orthorhombic Sc2SiAs [Cmcm], NSP calculation by r²SCAN -> atomic volume 19.4 Å³/atom
GaCrGeS5 [P-1] by r²SCAN+rVV10 -> atomic volume 20.0 Å³/atom